- gas-phase ligand exchange Pt(CH3)3Cp + Al(CH3)3 → Pt(CH3)4 + Al(CH3)2Cp: transition-state theory with Eckart tunneling on ωB97M-V//ωB97X-D3(BJ) (remark: not checked against measurements) log10 of the bimolecular rate constant in cm³/(molecule·s) at 100 °C (high-pressure limit) -27.1, log10 of the bimolecular rate constant in cm³/(molecule·s) at 200 °C (high-pressure limit) -23.3, log10 of the bimolecular rate constant in cm³/(molecule·s) at 300 °C (high-pressure limit) -21.4, log10 of the bimolecular rate constant in cm³/(molecule·s) at 400 °C (high-pressure limit) -20.4